First-principles data

Q: What does ωB97M-V//r²SCAN+rVV10 give for adsorbed H$_{2}$O$_{2}$ on a dried amorphous SiO$_{2}$ surface having strained, exposed Si atoms and 1.4 free OH groups per nm² (not dissociated, surface concentration 0.69E14 cm-2) (remark: the same calculation in r2SCAN+rVV10 missed its lab check; one small patch, and a learned potential made the glass; the surface is metastable, as it has a lower form)?
A: The E$_{slab}$+ads − E$_{slab}$ − E$_{ads}$,free is -1.00 eV.